{"formula": "conversion of the ring substituent C(CH)(CH2) to C(C)(CH2) in adsorbed cyclo[C(C(CH)(CH2))CCHC(CH2)CHCH] by O*, with formation of OH*, on Ru(10-15)", "xc": "r2SCAN+rVV10//rev-vdW-DF2", "remark": "the same calculation in rev-vdW-DF2 missed its lab check", "activation barrier from the separately adsorbed reactants [eV]": 1.65}
{"formula": "reaction MoCl* + H* → Mo* + HCl* on Si-terminated hexagonal MoSi2(10-11)", "xc": "RPBE//rev-vdW-DF2", "remark": "the saddle is mainly another motion than the bond's breaking", "activation barrier from the separately adsorbed reactants [eV]": 2.23}
{"formula": "surface reaction MoCl5(ads) + Si(ads) → MoCl4(ads) + SiCl(ads) on Mo(321)", "xc": "optB88-vdW//rev-vdW-DF2", "remark": "the same calculation in rev-vdW-DF2 missed its lab check; the barrier may be far too high, as the path may not begin at the reactant's lowest pose; only an estimate, as no saddle converged", "activation barrier from the separately adsorbed reactants [eV]": 1.99}
{"formula": "the reaction IrCp(CO)2* + H* → Ir(CO)2* + CpH* on Ir(111)", "xc": "RPBE//rev-vdW-DF2", "remark": "the saddle is only one stage's, and another may be higher; a lower path, on which other bonds change too, may exist; DFT didn't follow the whole path", "activation barrier from the separately adsorbed reactants [eV]": 1.15}
{"formula": "reaction Rh(acac)(CO)2* + O* → Rh(CH3C(O)CHC(CH2)O)(CO)2* + OH* on Rh(111) precovered with 7.6 O per nm²", "case": "1.57 nm² cell, acac: acetylacetonate", "xc": "RPBE//rev-vdW-DF2", "remark": "the layer rearranges into a higher form than its reference, and a lower one may exist; the search may have missed a lower arrangement of the layer", "activation barrier from the separately adsorbed reactants [eV]": 1.31}